DFT results

Q: What does HSE give for GaRh<sub>2</sub>Co<sub>4</sub>Mo [P4/mmm]?
A: The calculated VBM–CBM gap is 0.00 eV.

Task: estimate the PBEsol+DMFT result for TiSe [P63/mmc] (-1% uniaxial strain along [0001]).
Answer: largest screened d-shell local moment in the paramagnetic phase 0.201 μB, largest equal-time local magnetic moment of any d shell 1.655 μB and quasiparticle mass enhancement factor m*/m<sub>b</sub> 1.304

Q: What does r2SCAN+SOC give for CdZn<sub>2</sub>Pd<sub>3</sub>Mg<sub>3</sub>Ba<sub>3</sub> [Cm] (remark: doubtful: it includes the strain energy of another functional's geometry)?
A: The mixing energy relative to BaMgPdZn and BaMgPdCd in the R3m structure is 1.932 meV atom⁻¹.

Q: What does r2SCAN+SOC give for Rb<sub>3</sub>CsSb<sub>2</sub>F<sub>10</sub> [Amm2] (remark: doubtful: it includes the strain energy of another functional's geometry)?
A: The mixing energy relative to Rb<sub>2</sub>SbF<sub>5</sub> and Cs<sub>2</sub>SbF<sub>5</sub> in the Cmcm structure is 6.232 meV atom⁻¹.

Q: What does PET-OMat-S (machine-learned potential) give for Al<sub>3</sub>Mo<sub>4</sub> [I4/mmm]?
A: The mean atomic volume is 15.5 A^3/atom.

Task: estimate the r²SCAN result for ordered Zr<sub>0.5</sub>Ti<sub>0.5</sub>B<sub>2</sub> [P6/mmm] (1 + 1 superlattice).
Answer: density of states within about 0.4 eV of the Fermi energy 0.126 states/eV per atom, orientationally averaged unscreened plasma frequency 4.062 eV, ω<sub>p</sub> (basal plane) 4.230 eV, ħω_p,c 3.703 eV, direction-averaged ρλ 22.78 10⁻¹⁶ Ω m² and ρλ perpendicular to the c-axis 20.41 10⁻¹⁶ Ω m²

Q: What does HSE give for InB3P4 [P-4m2]?
A: The calculated E<sub>g</sub> (direct) is 0.695 eV.

Q: What does BEEF-vdW give for NiAu4Ag [P4/mmm] (+3% shear strain between [100] and [001])?
A: The density of states within about 0.2 eV of the Fermi energy is 0.479 states/eV per atom, the energy relative to the unstrained structure is 2.220 meV atom⁻¹ and the shearing stress is 1.363 GPa.

Task: estimate the PET-MAD-S 1.6 (machine-learned potential) result for Al<sub>2</sub>AgBaSi [Imm2].
Answer: wavenumber of the lowest-lying optical phonon at the Brillouin zone centre (negative if imaginary) 57.53 1/cm

Q: What does PET-OMat-S+D3(BJ) (machine-learned potential) give for PbIn<sub>2</sub>Br<sub>6</sub> [R3]?
A: The wavenumber of the lowest-lying optical phonon at the Brillouin zone centre (negative if imaginary) is 29.85 1/cm.

Q: What does TM give for Pt<sub>4</sub>S<sub>2</sub>Se<sub>5</sub>Te [P3m1] (+1% biaxial strain in the (0001) plane)?
A: The density of states within about 0.4 eV of the Fermi energy is 0.275 states/eV per atom.

Q: What does WC give for RuScBa<sub>2</sub>O<sub>6</sub> [Fm-3m] (remark: not the ground state; doubtful: it includes the strain energy of another functional's geometry)?
A: The formation energy is -2.80 eV per atom.

Q: What does GGA-PBEsol give for W<sub>2</sub>VHf [F-43m]?
A: The wavenumber of the lowest-lying optical phonon at the Brillouin zone centre (negative if imaginary) is 153.6 1/cm and the mean free path of electrons at 300 K is 4.560 nm.

Task: estimate the HSE06+D3(BJ) result for Bi<sub>2</sub>BaO<sub>4</sub> [C2/m] (at 3 GPa).
Answer: wavenumber of the lowest-lying optical phonon at the Brillouin zone centre (negative if imaginary) 44.79 1/cm

Q: What does MACE-MPA-0+D3(BJ) (machine-learned potential) give for Ba2LaRuO6 [P-1] (+0.5% biaxial strain in the (100) plane) (remark: not the ground state; without LO-TO splitting)?
A: The maximum zone-center phonon frequency (no LO-TO splitting) is 716 1/cm.

Q: What does HSEsol+SOC give for Hf3PtSe8 [P-3m1] (+1.6% biaxial strain in the (0001) plane)?
A: The calculated E<sub>g</sub> (direct) is 1.494 eV.

Task: estimate the GGA-PBEsol result for Al<sub>7</sub>Zr [Fm-3m].
Answer: bulk modulus B 92 GPa

Q: What does r²SCAN give for L10 VIr [P4/mmm] (+1% biaxial strain in the (100) plane, other dimensions held)?
A: The average nearest-neighbor distance is 2.676 Å, the shortest Ir–neighbor distance in the first coordination shell is 2.676 Å and the longest Ir–neighbour distance in the first coordination sphere is 2.765 Å.

Task: estimate the PBEsol+DMFT result for Ti2SSeTe2 [#156] (cell parameters taken from Hf2SSeTe2).
Answer: largest screened d-shell local moment in the paramagnetic phase 0.140 μB, largest equal-time local magnetic moment of any d shell 1.513 μB and quasiparticle mass enhancement factor m*/m<sub>b</sub> 1.163

Q: What does HSE give for Ru<sub>2</sub>MoTi<sub>3</sub> [P4/mmm] (remark: without LO-TO splitting)?
A: The maximum zone-center phonon frequency (no LO-TO splitting) is 373 1/cm.

Task: estimate the r²SCAN result for GaB<sub>4</sub>P<sub>5</sub> [R3m].
Answer: volumetric mass density 3.371 g/cm3, average nearest-neighbor distance 1.995 Å, unit-cell parameter a 3.322 Å, c-axis lattice parameter 41.42 Å and average distance from the Ga site to its 4 nearest neighbors 2.234 Å

Task: estimate the BLYP result for HgCu<sub>2</sub>SiSeTe<sub>3</sub> [Cm] (remark: doubtful: it includes the strain energy of another functional's geometry).
Answer: formation energy -0.10 eV per atom

Q: What does GGA-PBEsol give for LaRh2P2 [I4/mmm]?
A: The wavenumber of the lowest-lying optical phonon at the Brillouin zone centre (negative if imaginary) is 101.4 1/cm, the e-ph resistivity at 300 K (I ∥ ab) is 75.21 μΩ·cm, the c-axis ρ<sub>e</sub>-ph at 300 K is 48.99 μΩ·cm, the λ is 1.268 and the mean free path of electrons at 300 K is 2.130 nm.

Task: estimate the HSE result for WTa<sub>2</sub>CN<sub>2</sub> [Amm2] (remark: doubtful: it includes the strain energy of another functional's geometry).
Answer: formation energy -0.90 eV per atom